formula  symmetry  case  method  result
Ba2InSn  P2_1/m  (100) surface, terminated by Sn over Ba  r2SCAN  Δz of surface Sn (positive away from the slab center) -0.41 Å
PrCrB4  Pbam  (110) surface, terminated by PrB over B  r2SCAN  Δz of surface B (positive away from the slab center) -0.15 Å; Δz of surface Pr (positive away from the slab center) 0.09 Å